Calculated properties

Crystal & Case & Theory & Remark & Result \\
\hline
the gas-phase ligand exchange Ti(CH3CH(CH3)O)4 + SiH2Cl2 → Ti(CH3CH(CH3)O)3Cl + SiH2ClOCH(CH3)2 & - & ωB97M-V//ωB97X-D3(BJ) & not checked against measurements & enthalpy of reaction at 298 K -44.8 kJ/mol; free enthalpy of reaction ΔrG at 100 °C and 1 bar -49.8 kJ/mol; free enthalpy of reaction ΔrG at 200 °C and 1 bar -51.2 kJ/mol; free enthalpy of reaction ΔrG at 300 °C and 1 bar -52.5 kJ/mol; free enthalpy of reaction ΔrG at 400 °C and 1 bar -53.9 kJ/mol \\
vapor-phase abstraction reaction of Si(OCH₃)₄ with oxygen atoms producing Si(OCH₂)(OCH₃)₃ and OH & - & PW6B95-D3(BJ)//ωB97X-D3(BJ) & - & enthalpy of reaction at 298 K -25.7 kJ/mol \\
the gas-phase insertion HfF4 + SiHCl → Hf(SiHClF)F3 & - & ωB97M-V//ωB97X-D3(BJ) & this method missed its lab check on transition metals' reaction enthalpies; an atom bridges the metal and another atom in the product & enthalpy of reaction at 298 K -92.9 kJ/mol; free enthalpy of reaction ΔrG at 100 °C and 1 bar -37.9 kJ/mol; free enthalpy of reaction ΔrG at 200 °C and 1 bar -22.5 kJ/mol; free enthalpy of reaction ΔrG at 300 °C and 1 bar -7.1 kJ/mol; free enthalpy of reaction ΔrG at 400 °C and 1 bar 8.3 kJ/mol \\
gas-phase oxidative addition Rh(hfac)(CO) + Si₂H₆ → Rh(SiH₃)₂(hfac)(CO), hfac = 1,1,1,5,5,5-hexafluoropentane-2,4-dionate & hfac: hexafluoroacetylacetonate & ωB97M-V//ωB97X-D3(BJ) & this method missed its lab check on transition metals' reaction enthalpies; the bond is only partly broken in the product & enthalpy of reaction at 298 K -202.3 kJ/mol; free enthalpy of reaction ΔrG at 100 °C and 1 bar -137.4 kJ/mol; free enthalpy of reaction ΔrG at 200 °C and 1 bar -119.3 kJ/mol; free enthalpy of reaction ΔrG at 300 °C and 1 bar -101.3 kJ/mol; free enthalpy of reaction ΔrG at 400 °C and 1 bar -83.4 kJ/mol \\
exchange reaction HfCl₄(g) + BBr₃(g) → HfBrCl₃(g) + BBr₂Cl(g) & - & ωB97M-V//ωB97X-D3(BJ) & not checked against measurements & enthalpy of reaction at 298 K -9.6 kJ/mol; free enthalpy of reaction ΔrG at 100 °C and 1 bar -16.3 kJ/mol; free enthalpy of reaction ΔrG at 200 °C and 1 bar -18.0 kJ/mol; free enthalpy of reaction ΔrG at 300 °C and 1 bar -19.6 kJ/mol; free enthalpy of reaction ΔrG at 400 °C and 1 bar -21.1 kJ/mol \\
exchange reaction ZrH₃Cl(g) + AlH₃(g) → ZrH₄(g) + AlH₂Cl(g) & - & CCSD(T)//ωB97X-D3(BJ) & not checked against measurements & enthalpy of reaction at 298 K 65.3 kJ/mol \\
the gas-phase protolysis Ta(N(CH3)2)5 + N2H4 → Ta(N(CH3)2)4(NH2NH) + HN(CH3)2 & - & r2SCAN-D4//ωB97X-D3(BJ) & the same calculation in ωB97M-V missed its lab check on transition metals' reaction enthalpies & enthalpy of reaction at 298 K -22.8 kJ/mol \\
gas-phase formation of Ta(CH₃S)(CH₃)₃Cl and HCl from Ta(CH₃)₃Cl₂ and CH₃SH by protonolysis & - & ωB97M-V//ωB97X-D3(BJ) & this method missed its lab check on transition metals' reaction enthalpies & enthalpy of reaction at 298 K 63.9 kJ/mol; free enthalpy of reaction ΔrG at 100 °C and 1 bar 69.5 kJ/mol; free enthalpy of reaction ΔrG at 200 °C and 1 bar 70.8 kJ/mol; free enthalpy of reaction ΔrG at 300 °C and 1 bar 72.0 kJ/mol; free enthalpy of reaction ΔrG at 400 °C and 1 bar 73.2 kJ/mol \\
the gas-phase silylation Mo(N(CH3)2)4 + SiH2Cl2 → Mo(N(CH3)2)3(SiHCl2) + HN(CH3)2 & - & PW6B95-D3(BJ)//ωB97X-D3(BJ) & not checked against measurements & enthalpy of reaction at 298 K 15.6 kJ/mol \\
gas-phase formation of SiBr₂(OH)₂ and HBr from SiBr₃OH and H₂O by protonolysis & - & r2SCAN-D4//ωB97X-D3(BJ) & - & enthalpy of reaction at 298 K -31.0 kJ/mol \\
gas-phase formation of GeH₂(OH)₂ and H₂ from GeH₃OH and H₂O by protonolysis & - & PW6B95-D3(BJ)//ωB97X-D3(BJ) & - & enthalpy of reaction at 298 K -34.6 kJ/mol \\
exchange reaction B(CH₂CH₃)₂(CH₃)(g) + Zn(C₂H₅)₂(g) → B(CH₂CH₃)₃(g) + Zn(C₂H₅)(CH₃)(g) & - & CCSD(T)//ωB97X-D3(BJ) & not checked against measurements & enthalpy of reaction at 298 K -10.4 kJ/mol \\
the gas-phase protolysis SiH(N(CH3)2)3 + CH3OH → Si(N(CH3)2)3(OCH3) + H2 & - & PBE0-D3(BJ)//ωB97X-D3(BJ) & - & enthalpy of reaction at 298 K -104.3 kJ/mol \\
exchange reaction Sc(C₂H₅)Cl₂(g) + Zn(C₂H₅)₂(g) → Sc(C₂H₅)₂Cl(g) + Zn(C₂H₅)Cl(g) & - & PW6B95-D3(BJ)//ωB97X-D3(BJ) & not checked against measurements & enthalpy of reaction at 298 K 60.2 kJ/mol \\
gas-phase formation of Nb(CH₃S)Cl₄ and HCl from NbCl₅ and CH₃SH by protonolysis & - & PW6B95-D3(BJ)//ωB97X-D3(BJ) & the same calculation in ωB97M-V missed its lab check on transition metals' reaction enthalpies & enthalpy of reaction at 298 K 7.4 kJ/mol \\
gas-phase formation of Re(HCOO)Cl₄ and HCl from ReCl₅ and HCOOH by protonolysis & - & r2SCAN-D4//ωB97X-D3(BJ) & the same calculation in ωB97M-V missed its lab check on transition metals' reaction enthalpies; strong spin-orbit coupling is left out & enthalpy of reaction at 298 K -6.3 kJ/mol \\
gas-phase formation of RuOF₃I and HF from RuOF₄ and HI by protonolysis & - & PW6B95-D3(BJ)//ωB97X-D3(BJ) & the same calculation in ωB97M-V missed its lab check on transition metals' reaction enthalpies & enthalpy of reaction at 298 K -84.9 kJ/mol \\
the gas-phase protolysis TaH3(CH3O)2 + H2 → TaH4(CH3O) + CH3OH & - & PBE0-D3(BJ)//ωB97X-D3(BJ) & the same calculation in ωB97M-V missed its lab check on transition metals' reaction enthalpies & enthalpy of reaction at 298 K 194.9 kJ/mol \\
gas-phase formation of RhCl(PF₃)₄ and H₂ from RhH(PF₃)₄ and HCl by protonolysis & - & ωB97M-V//ωB97X-D3(BJ) & this method missed its lab check on transition metals' reaction enthalpies & enthalpy of reaction at 298 K 13.0 kJ/mol; free enthalpy of reaction ΔrG at 100 °C and 1 bar 25.0 kJ/mol; free enthalpy of reaction ΔrG at 200 °C and 1 bar 28.2 kJ/mol; free enthalpy of reaction ΔrG at 300 °C and 1 bar 31.3 kJ/mol; free enthalpy of reaction ΔrG at 400 °C and 1 bar 34.4 kJ/mol \\
the gas-phase protolysis WHF5 + H2 → WH2F4 + HF & - & PBE0-D3(BJ)//ωB97X-D3(BJ) & the same calculation in ωB97M-V missed its lab check on transition metals' reaction enthalpies & enthalpy of reaction at 298 K 71.8 kJ/mol \\
gas-phase abstraction Ni(Me-amd)2 + OH → Ni(CH3NC(CH3)NCH2)(Me-amd) + H2O & Me-amd: N,N'-dimethylacetamidinate & r2SCAN-D4//ωB97X-D3(BJ) & the same calculation in ωB97M-V missed its lab check on transition metals' reaction enthalpies; spin-contaminated & enthalpy of reaction at 298 K -146.1 kJ/mol \\
gas-phase oxidative addition WCp2 + SiH2Cl2 → W(SiH2Cl)Cp2Cl & - & PBE0-D3(BJ)//ωB97X-D3(BJ) & the same calculation in ωB97M-V missed its lab check on transition metals' reaction enthalpies; strong spin-orbit coupling is left out & enthalpy of reaction at 298 K -187.5 kJ/mol \\
gas-phase protolysis MoO2(acac)2 + N2H4 → MoO2(NH2NH)(acac) + Hacac & Hacac: acetylacetone (enol), acac: acetylacetonate & PW6B95-D3(BJ)//ωB97X-D3(BJ) & the same calculation in ωB97M-V missed its lab check on transition metals' reaction enthalpies & enthalpy of reaction at 298 K 45.4 kJ/mol \\
oxidative addition RhH(PF₃)₃(g) + HCl(g) → RhH₂Cl(PF₃)₃(g) & - & ωB97M-V//ωB97X-D3(BJ) & this method missed its lab check on transition metals' reaction enthalpies & enthalpy of reaction at 298 K -62.4 kJ/mol; free enthalpy of reaction ΔrG at 100 °C and 1 bar -3.9 kJ/mol; free enthalpy of reaction ΔrG at 200 °C and 1 bar 12.3 kJ/mol; free enthalpy of reaction ΔrG at 300 °C and 1 bar 28.5 kJ/mol; free enthalpy of reaction ΔrG at 400 °C and 1 bar 44.7 kJ/mol \\
gas-phase ligand exchange Ti(N(CH3)2)2Cl2 + Si2H6 → TiH(N(CH3)2)Cl2 + CH3N(CH3)SiH2SiH3 & - & PBE0-D3(BJ)//ωB97X-D3(BJ) & not checked against measurements & enthalpy of reaction at 298 K 90.8 kJ/mol \\
the gas-phase ligand exchange Ir(hfac)(CO)2 + AlCl3 → IrCl(CO)2 + Al(hfac)Cl2 & hfac: hexafluoroacetylacetonate & r2SCAN-D4//ωB97X-D3(BJ) & not checked against measurements & enthalpy of reaction at 298 K -26.5 kJ/mol \\
the gas-phase ligand exchange TaH(CH3O)4 + SiH4 → TaH2(CH3O)3 + SiH3OCH3 & - & PBE0-D3(BJ)//ωB97X-D3(BJ) & not checked against measurements & enthalpy of reaction at 298 K 66.9 kJ/mol \\
the gas-phase protolysis GaF3 + CH3SH → Ga(CH3S)F2 + HF & - & PW6B95-D3(BJ)//ωB97X-D3(BJ) & - & enthalpy of reaction at 298 K -19.2 kJ/mol \\
gas-phase formation of Al(C₂H₅)(OH)₂ and C₂H₆ from Al(C₂H₅)₂(OH) and H₂O by protonolysis & - & PW6B95-D3(BJ)//ωB97X-D3(BJ) & - & enthalpy of reaction at 298 K -151.8 kJ/mol \\
the gas-phase ligand exchange WH2Cl3 + AlH3 → WH3Cl2 + AlH2Cl & - & PBE0-D3(BJ)//ωB97X-D3(BJ) & not checked against measurements; a structure keeps a stray imaginary mode; strong spin-orbit coupling is left out & enthalpy of reaction at 298 K -55.6 kJ/mol \\
abstraction reaction Al(CH₃)₂Cl + NH₂ → Al(CH₂)(CH₃)Cl + NH₃ in the gas phase & - & CCSD(T)//ωB97X-D3(BJ) & - & enthalpy of reaction at 298 K -35.6 kJ/mol \\
gas-phase protolysis of nickel acetylacetonate, Ni(acac)2 + HCOOH → Ni(HCOO)(acac) + Hacac & Hacac: acetylacetone (enol), acac: acetylacetonate & PW6B95-D3(BJ)//ωB97X-D3(BJ) & the same calculation in ωB97M-V missed its lab check on transition metals' reaction enthalpies; a ground state's spin is unsure & enthalpy of reaction at 298 K 29.9 kJ/mol \\